First-principles data

| Formula | Space group | Functional | Volume [Å³/atom] |
|---|---|---|---|
| NiAs-type ScTe | P63/mmc | SevenNet-0 (machine-learned potential) | 25.6 |